According to HSE06, F on O's site next to Ti on Hf's site in HfZrO4 (Pc) (polar orthorhombic phase, Hf and Zr in alternate (001) planes, charge +2, spin 1/2, on the O site with 1 Hf and 2 Zr at a mean 2.11 Å, about C1 symmetry) has a net spin on all the F atoms of 0.00 electrons, a net spin on all the Hf atoms of -0.01 electrons, a net spin on all the O atoms of 1.06 electrons, a net spin on all the Ti atoms of -0.04 electrons and a net spin on all the Zr atoms of -0.01 electrons.